formula  space group  theory  result  measured
calcium zirconium oxide  R3c, no. 161  r²SCAN  shear modulus 78 GPa; Young's modulus 200 GPa  CaZrO3 (Pnma): Young's modulus 180 GPa (ceramic)
silicon diselenide  I-43m, no. 217  HSE06  calculated least direct gap 3.74 eV; calculated band gap with spin-orbit coupling 3.61 eV  SiSe2 (phase not stated): band gap 2.4 eV